{"formula": "marcasite-type RuAs2", "case": "+0.75% uniaxial strain along [010]", "xc": "DFT-r2SCAN", "frequency of the lowest Γ-point optical mode (negative values denote imaginary frequencies) [cm⁻¹]": 134.3}
{"formula": "orthorhombic ScAlN2", "sg": "Pna21, #33", "xc": "DFT-r2SCAN", "frequency of the lowest Γ-point optical mode (negative values denote imaginary frequencies) [cm⁻¹]": 164.0, "direction-averaged optical dielectric constant": 5.363, "zero-frequency electronic refractive index (directional average)": 2.316}
{"formula": "2H-CuInO2", "xc": "DFT-PBEsol", "frequency of the lowest Γ-point optical mode (negative values denote imaginary frequencies) [cm⁻¹]": 30.20}
{"formula": "In2O3", "sg": "Pbca", "xc": "DFT-PBEsol", "frequency of the lowest Γ-point optical mode (negative values denote imaginary frequencies) [cm⁻¹]": 58.81}
{"formula": "rutile SnO2", "sg": "P42/mnm, #136", "case": "-0.75% uniaxial strain along [001]", "xc": "rigid-ion Morse (force field)", "frequency of the lowest Γ-point optical mode (negative values denote imaginary frequencies) [cm⁻¹]": 170.9}
{"formula": "orthorhombic ScGaTa2O8", "sg": "Imm2, #44", "xc": "SevenNet-0 (machine-learned potential)", "frequency of the lowest Γ-point optical mode (negative values denote imaginary frequencies) [cm⁻¹]": 92.90}
{"formula": "rhombohedral YAlN2", "sg": "R-3m, #166", "xc": "rev-vdW-DF2", "frequency of the lowest Γ-point optical mode (negative values denote imaginary frequencies) [cm⁻¹]": 159.0}
{"formula": "Hg3S2Se", "sg": "P3m1", "xc": "MACE-MPA-0+D3(BJ) (machine-learned potential)", "frequency of the lowest Γ-point optical mode (negative values denote imaginary frequencies) [cm⁻¹]": 17.05}
{"formula": "tetragonal RuIrGeSi", "sg": "P4mm, #99", "case": "+1% biaxial strain in the (001) plane", "xc": "SevenNet-l3i5 (machine-learned potential)", "frequency of the lowest Γ-point optical mode (negative values denote imaginary frequencies) [cm⁻¹]": -34.99}
{"formula": "2H-GaSb", "case": "+0.5% biaxial strain in the (0001) plane", "xc": "PET-OMAD-S+D3(BJ) (machine-learned potential)", "frequency of the lowest Γ-point optical mode (negative values denote imaginary frequencies) [cm⁻¹]": 36.74}
{"formula": "orthorhombic BaI2", "sg": "Pnma", "case": "+4.5% biaxial strain in the (001) plane", "xc": "DFT-PBE", "frequency of the lowest Γ-point optical mode (negative values denote imaginary frequencies) [cm⁻¹]": 13.36}
{"formula": "orthorhombic ZrSi5Ge6", "sg": "Pmm2, #25", "xc": "PET-OMAD-S (machine-learned potential)", "frequency of the lowest Γ-point optical mode (negative values denote imaginary frequencies) [cm⁻¹]": -34.16}